Calculated properties

Compound, Space group, Method, Energy of mixing from Hf2Ni2GaBi and Ti2Ni2GaBi in the I-42d structure [meV/atom]
Bi2Ga2Ni4TiHf3, "C2, no. 5", DFT-HSE06, 7.362